Simulation summary

galena (lead(II) sulfide), (001)-oriented surface, t$_{film}$ = 8.9 Å by r2SCAN meta-GGA -> surface energy γ 0.30 J m-2
Al$_{2}$GaAs$_{3}$ [P3m1, no. 156], (11$\bar{2}$0)-oriented surface, t$_{film}$ = 4.0 Å by r2SCAN meta-GGA -> surface energy γ 0.65 J m-2